Calculated properties

Task: estimate the transition-state theory on optB88-vdW//r²SCAN+rVV10 (no better than guessing on published processes) result for the initial uptake of tricarbonyl(trimethylenemethane)ruthenium with no inhibitor on bare Ru(0001) versus α-cristobalite SiO2(101) with 4.9 Cl per nm² (precursor at 10 Pa) (remark: r2SCAN+rVV10 missed its lab check on sticking probabilities; first steps on ideal surfaces, not a film's selectivity; this approach missed its lab check on selectivity; uptake on Ru(0001) may be too high).
Answer: log10 of the uptake rate on Ru(0001) over that on chlorinated cristobalite (150 °C) 17.6, log10 of the uptake rate on Ru(0001) over that on chlorinated cristobalite (250 °C) 14.8 and log10 of the uptake rate on Ru(0001) over that on chlorinated cristobalite (350 °C) 12.9